{"formula": "YSiTe3", "sg": "P2_1/m", "xc": "r2SCAN+rVV10", "net magnetization [μB per atom]": 0.00}
{"formula": "Ni3YGe2", "sg": "C2/m", "xc": "r2SCAN", "enthalpy of formation [eV atom⁻¹]": -0.62}
{"formula": "Ti8Ca3BaF40", "sg": "Cm", "xc": "PBE0", "net magnetization [μB per atom]": 0.00}
{"formula": "Sr3Nb2O7", "sg": "Cmcm", "xc": "r2SCAN", "rigidity modulus [GPa]": 72, "Young's modulus [GPa]": 187}